First-principles data

Compound  Symmetry  Case  Functional  Remark  Result
cubic PdAl2  No. 225  biaxially strained by -1% in the (110) plane  r2SCAN-L  -  cell volume per atom 17.1 A^3/atom
tetragonal RhCo4Ga5  No. 123  +0.5% axial strain in the [001] direction  BEEF-vdW  -  mean density of states in a window of roughly ±0.2 eV centred on EF 0.505 states/eV per atom; spin polarisation near the Fermi level 32.39 %; maximum site-projected spin moment 0.278 Bohr magnetons
LiCu2TaSeS3  Ima2  -  r²SCAN  -  cell volume per atom 23.3 A^3/atom
tetragonal HfZrPt2Pd4  No. 123  (110) biaxial strain, ε∥ = +1.6%, ε⊥ = 0  MACE-MPA-0 (machine-learned potential)  -  E_strained − E_unstrained 11.90 meV/atom; half-trace of the in-plane stress tensor (compression negative) 7.019 GPa
monoclinic NbTaS2Se2  No. 12  -  HSE06+D3(BJ)  -  mean density of states in a window of roughly ±0.2 eV centred on EF 0.365 states/eV per atom
trigonal CaSn2Te3  No. 164  biaxially strained by +2% in the (0001) plane  BEEF-vdW  -  cell volume per atom 35.1 A^3/atom
Mn4Co2SnSi  P-4m2  on the lattice of Mn4Co2SiGe  GGA-PBEsol  -  avg. NN distance rNN 2.388 Å; mean bond length between the Sn site and its 8 nearest neighbours 2.493 Å
orthorhombic HgAs2  No. 33  -  HSE  doubtful: two programs disagree under PBEsol  direction-averaged hole mass mh (harmonic mean) 0.331 m0